With rev-vdW-DF2, we obtain for H loss from adsorbed SiH2I2 to give SiHI2* and H* on the Co/Si termination of CoSi(100) after preadsorption of 5.1 I atoms nm⁻² (periodic surface cell of 1.17 square nanometres) (remark: not checked against measurements; it may split as it lands; the layer rearranges into a higher form than its reference, and a lower one may exist; the search may have missed a lower arrangement of the layer) a reaction energy (each species adsorbed separately) of 0.11 eV. With r²SCAN+rVV10, we obtain for the reaction Si-O + H2S → Si-SH + H-O of one molecule with one Si-O bond in amorphous Si-O-C network in which 9% of the atoms are C and none are H (model stoichiometry Si42C10O64) (single site chosen for a low-energy transition state: bond length 1.68 Å, Si under attack with 3 O and 1 C neighbors, departing O with 2 Si neighbors and a bond angle of 125°) (remark: this method missed its lab check on reaction energies; the glass is a bond-switching model) a reaction energy (from the free gas and the empty glass, negative if favourable) of -0.77 eV. Calculations on the reaction Ni(tmeda)* → Ni* + tmeda* on Si-terminated NiSi2(111) precovered with 5.2 Cl per nm² (1.15 nm² cell, tmeda: tetramethylethylenediamine) with optB88-vdW//rev-vdW-DF2 (remark: this method puts whole depositions too far uphill) yield a reaction energy (each species adsorbed separately) of 0.13 eV. Calculations on dissociation of adsorbed H2O2 into 2 OH* on Ir(111) precovered with 1.9 EtCp nm⁻² (periodic surface cell of 1.61 square nanometres) with optB88-vdW//rev-vdW-DF2 (remark: not checked against measurements) yield a reaction energy (each species adsorbed separately) of -2.48 eV.